Calculated properties

vdW-DF-C09 run on NbSiC2 (P63mc), neutral Si-on-C antisite (next to 1 Nb and 3 Si), 32-atom cell, from the pure elements (remark: doubtful: it includes the strain energy of another functional's geometry) finished: formation energy = 2.26 eV
DFT (PBEsol) run on ordered Ge0.875Si0.125 (Cmm2), neutral vacancy on the Ge sublattice (site 4 of 5), 32-atom cell, Ge-rich finished: formation energy = 2.25 eV
DFT (PBEsol) run on ordered Ge0.75Si0.25 (P3m1), neutral interstitial Ge, 36-atom cell, Ge-rich (remark: doubtful) finished: formation energy = 2.60 eV
DFT (r2SCAN) run on ordered ScIn0.5Ga0.5O3 (R3), neutral interstitial Ga, 40-atom cell, from the pure elements finished: formation energy = 6.05 eV
DFT (LDA) run on ordered Si0.5Ge0.25Sn0.25 (R3m), neutral Ge-on-Sn antisite, 52-atom cell, from the pure elements (remark: doubtful: it includes the strain energy of another functional's geometry) finished: formation energy = -0.04 eV
PBE+D3 run on ordered Cs0.25K0.75Cl (Pm-3m), neutral K-on-Cs antisite, 32-atom cell, from the pure elements finished: formation energy = -0.26 eV
DFT (PBE) run on ordered Ge0.8125Si0.1875 (Cm), neutral vacancy on the Ge sublattice (site 1 of 10), 32-atom cell, Ge-rich (remark: doubtful) finished: formation energy = 2.07 eV
DFT (r2SCAN) run on ordered Al0.25In0.25Ga0.5P0.75As0.25 (Pm), neutral vacancy on the As sublattice, 32-atom cell, from the pure elements (remark: doubtful: it includes the strain energy of another functional's geometry) finished: formation energy = 2.98 eV
DFT (r2SCAN) run on ordered ZnS0.75Se0.25 (P3m1), neutral vacancy on the S sublattice (site 3 of 3), 32-atom cell, from the pure elements finished: formation energy = 4.23 eV
WC run on GaAl2As3 (C2/m), neutral As-on-Ga antisite, 30-atom cell, from the pure elements (remark: doubtful: it includes the strain energy of another functional's geometry) finished: formation energy = 0.44 eV
optB86b-vdW run on ordered Si0.5Ge0.5 (P3m1), neutral interstitial H, 32-atom cell, Ge-rich (remark: doubtful: it includes the strain energy of another functional's geometry) finished: formation energy = 1.70 eV
DFT (PBEsol) run on Na3CuO2 (Ibam), neutral vacancy on the Na sublattice (4-fold site), 24-atom cell, from the pure elements finished: formation energy = 1.43 eV
DFT (PBEsol) run on Be4CuZn (F-43m), neutral Cu-on-Zn antisite, 48-atom cell, from the pure elements (remark: doubtful: it includes the strain energy of another functional's geometry) finished: formation energy = -0.44 eV
RPBE run on Hf3SnSe2S6, neutral vacancy on the S sublattice (next to 2 Hf and 1 Sn) in a sheet, 36-atom cell, from the pure elements (remark: doubtful: it includes the strain energy of another functional's geometry) finished: formation energy = 1.12 eV
DFT (PBE) run on ordered Ta0.5Nb0.5N (P-6m2), neutral vacancy on the Nb sublattice, 36-atom cell, from the pure elements finished: formation energy = 3.46 eV
vdW-DF run on Hf2ZrSnO8 (Pmmm), neutral O vacancy (next to 2 Hf and 1 Zr), 24-atom cell, from the pure elements (remark: doubtful: it includes the strain energy of another functional's geometry) finished: formation energy = 7.02 eV
PBE+D3(BJ) run on wurtzite CdSe (P63mc), neutral Se vacancy, 36-atom cell, Cd-rich (remark: doubtful: it includes the strain energy of another functional's geometry) finished: formation energy = 1.40 eV
MACE-MPA-0 (machine-learned potential) run on VNbS4 (P-6m2), neutral Nb vacancy, 24-atom cell, from the pure elements (remark: doubtful: it includes the strain energy of another functional's geometry) finished: formation energy = 5.34 eV
PBE+D3(BJ) run on ZrSSe (P-6m2), neutral S vacancy, 24-atom cell, from the pure elements finished: formation energy = 2.04 eV
DFT (LDA) run on CuAu-ordered In0.5Ga0.5Sb, neutral interstitial Li, 32-atom cell, from the pure elements (remark: doubtful) finished: formation energy = -0.30 eV
DFT (r2SCAN) run on YIn2GaO6 (R3), neutral vacancy on the In sublattice (site 1 of 2), 40-atom cell, from the pure elements (remark: doubtful: it includes the strain energy of another functional's geometry) finished: formation energy = 9.10 eV
DFT (r2SCAN) run on Ga6N5P (P3m1), neutral interstitial Li, 36-atom cell, from the pure elements finished: formation energy = 1.31 eV
optB88-vdW run on SnPtSe4 (P-3m1), neutral Sn-on-Se antisite (next to 3 Sn), 24-atom cell, from the pure elements (remark: doubtful: it includes the strain energy of another functional's geometry) finished: formation energy = 1.16 eV
DFT (PBEsol) run on Ge5SiN8 (Pm), neutral Cu interstitial, 28-atom cell, from the pure elements finished: formation energy = 3.00 eV
RPBE run on ordered Sr0.5Ca0.5CO3 (Pmc21), neutral vacancy on the Ca sublattice, 40-atom cell, from the pure elements (remark: doubtful: it includes the strain energy of another functional's geometry) finished: formation energy = 8.57 eV
SevenNet-l3i5 (machine-learned potential) run on ordered Cd0.25Zn0.75S0.5Se0.5 (P3m1), neutral vacancy on the Se sublattice (next to 3 Cd and 1 Zn), 32-atom cell, from the pure elements finished: formation energy = 1.68 eV
SevenNet-0 (machine-learned potential) run on diamond cubic Sn, neutral interstitial Cu, 32-atom cell, from the pure elements finished: formation energy = 0.84 eV
RPBE run on SnGeSeTe (R3m), neutral Sn vacancy, 28-atom cell, from the pure elements (remark: doubtful: it includes the strain energy of another functional's geometry) finished: formation energy = 0.28 eV
DFT (r2SCAN) run on PdCrO2 (C2/m), neutral vacancy on the O sublattice, 32-atom cell, from the pure elements (remark: doubtful: it includes the strain energy of another functional's geometry) finished: formation energy = 4.34 eV
DFT (PBEsol) run on Pd2Si (P31m), neutral Pd-on-Si antisite (site 1 of 2), 27-atom cell, Si-rich (remark: doubtful) finished: formation energy = 3.56 eV
PET-MAD-S 1.6 (machine-learned potential) run on In4Ga2Se5S, neutral Ga-on-In antisite (site 2 of 4) in a sheet, 36-atom cell, from the pure elements finished: formation energy = -0.04 eV
SevenNet-0 (machine-learned potential) run on calcite-type InBO3 (R-3c), neutral vacancy on the B sublattice, 40-atom cell, from the pure elements finished: formation energy = 10.22 eV